We ran r2SCAN meta-GGA on NdCo₉Si₂ (neodymium cobalt silicide) [I4₁/amd, No. 141] and found that its average QTAIM charge of Nd is 1.57 e, its average QTAIM charge of Co is -0.20 e and its average QTAIM charge of Si is 0.13 e.
We ran r2SCAN meta-GGA on SrPdGe<sub>3</sub> [#107] and found that its shortest Pd–Ge distance is 2.51 angstrom and its shortest Sr–Ge distance is 3.33 angstrom.
When HfPdAs [I4/mmm] is calculated with r2SCAN meta-GGA, the As 4p electron count per atom (filled states) is 3.7 and the arsenic 4p band centre (filled states only, Fermi level at zero) is -4.77 eV.
When Cs2OsO2Cl4 [I4/mmm] is calculated with r2SCAN+rVV10, the ΔH<sub>f</sub> is -1.6 eV per atom.
When Cs<sub>4</sub>Rb<sub>2</sub>Zn<sub>2</sub>O<sub>5</sub> [#12] is calculated with r2SCAN meta-GGA, the mean atomic volume is 24 Å³ per atom.
We ran r2SCAN+rVV10 on the 237Np Mössbauer parameters of Ac<sub>2</sub>NpN<sub>2</sub>Te<sub>2</sub> [#12] and found that its isomer shift at Np nuclei (NpAl<sub>2</sub> standard) is 0.00 mm/s.
When Ba<sub>2</sub>HgBi<sub>2</sub> [#36] is calculated with r2SCAN+rVV10, the optical dielectric constant (real part, 633 nm) is 15 and the imaginary part of the relative permittivity at 633 nm is 17.
When Y3Ge5 [Fdd2] is calculated with r2SCAN meta-GGA, the mean atomic volume is 22 Å³ per atom.